At the r²SCAN+rVV10 shifted to the HSE06 gap level, Rb3UNp3S8 [R-3m] shows a zero-frequency electronic refractive index of 2.41, an electronic dielectric constant of 5.80, a n(589 nm) of 2.41, a double refraction at long wavelengths of 0.506, a birefringence at 589 nm of 0.423 and a direct-transition absorption onset at α = 1 × 10⁴ cm⁻¹ of 1.35 eV. According to r²SCAN, Sc2ZnSi2 [P4/mbm] has an intraband plasma frequency of 2.85 eV, an rms band velocity at the Fermi level of 4.75 ×10⁵ m/s, a ρλ of 31.6 ×10⁻¹⁶ Ω m², a min. plasma freq. of 2.24 eV, a maximum plasma frequency of 3.11 eV and a resistivity–mean free path product along the best axis of 28.6 ×10⁻¹⁶ Ω m². At the r²SCAN level, MgNiPdGa [F-43m] shows an average net Bader charge per Mg atom of 1.60 e, an average net Bader charge per Ni atom of -0.59 e, an average net Bader charge per Pd atom of -1.17 e and an average net Bader charge per Ga atom of 0.16 e. At the r²SCAN+rVV10 level, Gd2GeI2 [P-3m1] shows an elastic shear modulus of 15.5 GPa, an E-modulus of 39.2 GPa, a transverse contraction ratio of 0.26, a ρ_calc of 6.38 g/cm^3, an incompressibility K of 25.2 GPa and a universal anisotropy index A^U of 1.8. According to r²SCAN, Sr2Au5Ga4 [Fmmm] has an Au 5d electron count per atom (filled states) of 9.6, a centre of gravity of the occupied Au 5d states with respect to the Fermi energy of -5.08 eV, a Ga 4s electron count per atom (filled states) of 1.4, a centre of gravity of the occupied Ga 4s states with respect to the Fermi energy of -6.57 eV, a Ga 4p electron count per atom (filled states) of 2.5 and a centre of gravity of the occupied Ga 4p states with respect to the Fermi energy of -3.35 eV. At the r²SCAN level, YScIrZn [F-43m] shows a closest Sc–Ir contact distance of 2.92 Å, a closest Y–Ir contact distance of 2.92 Å and a closest Y–Zn contact distance of 2.92 Å. At the r²SCAN level, HfRh6In5 [Cmmm] shows an average Bader volume of Hf of 12.5 Å^3, an average Bader volume of Rh of 18.3 Å^3 and an average Bader volume of In of 15.2 Å^3. According to r²SCAN+rVV10, C12H13N5O2 [P-1] has a closest H–N contact distance of 1.00 Å, a closest C–H contact distance of 1.08 Å, a closest O–N contact distance of 1.28 Å, a closest C–N contact distance of 1.30 Å, a closest C–O contact distance of 1.32 Å and a NN C–C separation of 1.38 Å. At the r²SCAN level, Ta5VMo6 [Immm] shows an intraband plasma frequency of 7.41 eV, an rms band velocity at the Fermi level of 7.76 ×10⁵ m/s, a ρλ of 7.36 ×10⁻¹⁶ Ω m², a min. plasma freq. of 6.86 eV, a maximum plasma frequency of 7.82 eV and a resistivity–mean free path product along the best axis of 6.65 ×10⁻¹⁶ Ω m². According to r²SCAN+rVV10, InAsTe3 [P2_1/m] has a magnitude of e²qQ/h at the As site of 23.5 MHz and a highest nuclear quadrupole resonance frequency of arsenic of 13.5 MHz. According to r²SCAN, La3Rh4In7 [C2/m] has a La 5d electron count per atom (filled states) of 2.1, a centre of gravity of the occupied La 5d states with respect to the Fermi energy of -2.34 eV, a La 4f electron count per atom (filled states) of 0.2, a centre of gravity of the occupied La 4f states with respect to the Fermi energy of -1.44 eV, a Rh 4d electron count per atom (filled states) of 8.5 and a centre of gravity of the occupied Rh 4d states with respect to the Fermi energy of -2.04 eV. According to r²SCAN, Cu5Ge2S7 [C2] has an intraband plasma frequency of 1.96 eV, an rms band velocity at the Fermi level of 2.58 ×10⁵ m/s, a ρλ of 35.6 ×10⁻¹⁶ Ω m², a min. plasma freq. of 1.57 eV, a maximum plasma frequency of 2.20 eV and a resistivity–mean free path product along the best axis of 28.4 ×10⁻¹⁶ Ω m².